Simulation summary

PbTa5C3Ge3 (P3m1) by r2SCAN → D(E) averaged from about 0.4 eV below to about 0.4 eV above EF 0.525 states/eV per atom
Nb4CoPtAl6 (P-3m1), -0.8% (0001) biaxial strain by PBEsol → D(E) averaged from about 0.4 eV below to about 0.4 eV above EF 0.570 states/eV per atom, energy relative to the unstrained structure 2.110 meV per atom, average in-plane stress (σxx + σyy)/2 (tensile > 0) -2.584 GPa
HfZr7C4O (R3m) by LDA → D(E) averaged from about 0.4 eV below to about 0.4 eV above EF 0.406 states/eV per atom
MnIrPt6 (I4/mmm), -1.2% biaxial strain in the (001) plane by PBEsol → D(E) averaged from about 0.4 eV below to about 0.4 eV above EF 1.045 states/eV per atom, maximum local spin moment 3.905 μB, energy relative to the unstrained structure 4.941 meV per atom, average in-plane stress (σxx + σyy)/2 (tensile > 0) -4.542 GPa
lanthanum chromate(V) (C2/c) by vdW-DF2 → D(E) averaged from about 0.4 eV below to about 0.4 eV above EF 0.374 states/eV per atom, spin polarization P close to the Fermi level 95.91 %, maximum local spin moment 0.878 μB
Nb2MoWO10 (P-4m2) by r2SCAN → D(E) averaged from about 0.4 eV below to about 0.4 eV above EF 0.297 states/eV per atom
Ru4Rh2NiAl7 (C2/m), under 3 GPa by HSE06 → D(E) averaged from about 0.4 eV below to about 0.4 eV above EF 0.195 states/eV per atom
VS3 (P-1) by optB88-vdW → D(E) averaged from about 0.4 eV below to about 0.4 eV above EF 0.313 states/eV per atom, maximum local spin moment 1.029 μB
In2SnGeTe4 (P-1), ordered P-1 structure by PBEsol → D(E) averaged from about 0.4 eV below to about 0.4 eV above EF 0.411 states/eV per atom, relative energy E_rel (reference: P2/m ordering) -1.404 meV per atom
Cu2ZnGeTe4 (Ama2) by LDA → D(E) averaged from about 0.4 eV below to about 0.4 eV above EF 0.369 states/eV per atom
Mo2IrNiSi2 (F-43m) by PBEsol → D(E) averaged from about 0.4 eV below to about 0.4 eV above EF 0.960 states/eV per atom
HfTi2Cu4Si4 (Imm2), -0.5% (010) biaxial strain by r2SCAN → D(E) averaged from about 0.4 eV below to about 0.4 eV above EF 0.487 states/eV per atom, energy relative to the unstrained structure 0.757 meV per atom, average in-plane stress (σxx + σyy)/2 (tensile > 0) -1.431 GPa
V9S8 (P1) by PBEsol → D(E) averaged from about 0.4 eV below to about 0.4 eV above EF 0.601 states/eV per atom
TiSn3S7Te (P3m1), +1.2% [11-20] uniaxial strain by MS0 (remark: doubtful: the average over energy may be far from the value at the Fermi level itself, and can even change the other way) → D(E) averaged from about 0.4 eV below to about 0.4 eV above EF 0.267 states/eV per atom
Cr3Te2Se2 (C2/m), spins alternating (010) planes by r2SCAN → D(E) averaged from about 0.4 eV below to about 0.4 eV above EF 0.319 states/eV per atom, maximum local spin moment 3.417 μB, E − E(FM start) 76.50 meV per Cr atom
Pb5Se5O (C2/m) by PBEsol → D(E) averaged from about 0.4 eV below to about 0.4 eV above EF 0.441 states/eV per atom
HfSbTe4 (C2/m), C2/m chemical order, 67% hetero-pairs by r2SCAN+D3(BJ) → D(E) averaged from about 0.4 eV below to about 0.4 eV above EF 0.420 states/eV per atom
Pd8Ni3Pt (P1), +1.6% [100] uniaxial strain by PBEsol → D(E) averaged from about 0.4 eV below to about 0.4 eV above EF 1.589 states/eV per atom, spin polarization P close to the Fermi level -41.65 %, maximum local spin moment 0.934 μB, energy relative to the unstrained structure 1.171 meV per atom, σ (uniaxial, tension positive) 1.667 GPa
WSn3Se8 (P3m1) by r2SCAN+rVV10 (remark: doubtful: the average over energy may be far from the value at the Fermi level itself, and can even change the other way) → D(E) averaged from about 0.4 eV below to about 0.4 eV above EF 0.204 states/eV per atom
Ag2AlSbSe4 (Cmme) by PBEsol → D(E) averaged from about 0.4 eV below to about 0.4 eV above EF 0.196 states/eV per atom
MgAgZn2S4 (Ama2) by PBEsol → D(E) averaged from about 0.4 eV below to about 0.4 eV above EF 0.378 states/eV per atom, G_Hill 17.31 GPa, Young's modulus (Voigt–Reuss–Hill average) 47.93 GPa, Hill-averaged Poisson ratio 0.385, aggregate compressional wave velocity VP 4.853 km s⁻¹, aggregate shear-wave velocity VS 2.100 km s⁻¹
Au4In3Sb (Fmmm) by PBEsol → D(E) averaged from about 0.4 eV below to about 0.4 eV above EF 0.390 states/eV per atom
ordered PtSe1.2Te0.8 (P-3m1), +1.5% [1-100] uniaxial strain by HSE06+D3(BJ) → D(E) averaged from about 0.4 eV below to about 0.4 eV above EF 0.272 states/eV per atom
Ba2Bi2S7 (Imma) by GAM (remark: doubtful) → D(E) averaged from about 0.4 eV below to about 0.4 eV above EF 0.297 states/eV per atom
WPt2Al4 (R-3m) by r2SCAN → D(E) averaged from about 0.4 eV below to about 0.4 eV above EF 0.577 states/eV per atom, G_Hill 73.18 GPa, Young's modulus (Voigt–Reuss–Hill average) 192.5 GPa, elastic stiffness constant C11 273.3 GPa, elastic stiffness constant C12 128.2 GPa, elastic stiffness constant C13 116.6 GPa
TaNb2MoS8 (Pmm2), ε = +1% along [100], all other strain components zero by HSE06+D3(BJ) → D(E) averaged from about 0.4 eV below to about 0.4 eV above EF 0.373 states/eV per atom
Au2AgPd7Sn2 (Cm) by HSE03+SOC → D(E) averaged from about 0.4 eV below to about 0.4 eV above EF 0.327 states/eV per atom
CaFeIrGe2 (C2) by HSE06 → D(E) averaged from about 0.4 eV below to about 0.4 eV above EF 0.258 states/eV per atom, spin polarization P close to the Fermi level 11.43 %, maximum local spin moment 3.131 μB
In5BP6 (C2/m), under 5 GPa by PBEsol → D(E) averaged from about 0.4 eV below to about 0.4 eV above EF 0.336 states/eV per atom
Nb3W4Mo (I4/mmm) by r2SCAN → D(E) averaged from about 0.4 eV below to about 0.4 eV above EF 0.515 states/eV per atom
ordered TaAs0.5P0.5 (Imm2), Imm2 chemical order, 33% hetero-pairs by PBEsol → D(E) averaged from about 0.4 eV below to about 0.4 eV above EF 0.202 states/eV per atom, configurational energy relative to the ordered Imm2 structure containing 17% unlike pairs -1.200 meV per atom
Ca4Ir2NiPtN4 (Fmmm) by BLYP → D(E) averaged from about 0.4 eV below to about 0.4 eV above EF 0.369 states/eV per atom